{"formula": "ordered BaSrSi0.75Ge0.25", "sg": "#215", "xc": "r2SCAN", "alloy formation enthalpy from the F-43m parent compounds BaSrSi and BaSrGe [meV atom⁻¹]": -0.020}